At the DFT (PBEsol) level, Zr2V2SnGe (#74) shows a volume of 18 Å³ per atom. According to HSE06 hybrid DFT, Cu3GaS4 (#121) has a formation energy of -0.4 eV per atom. According to DFT (PBEsol), PdCd (#62) has a lowest optical phonon at the zone centre (negative if imaginary) of 69.13 cm⁻¹. At the r2SCAN+SOC level, Sr2PdPtSn6 (#38) (remark: doubtful: it includes the strain energy of another functional's geometry) shows a formation energy of -0.6 eV per atom.